Calculated properties

crystal & functional & remark & total activation energy for diffusion [eV] \\
\hline
Si diffusion in bulk Ir & DFT-PBEsol & the same calculation in r2SCAN missed its lab check & 3.61 \\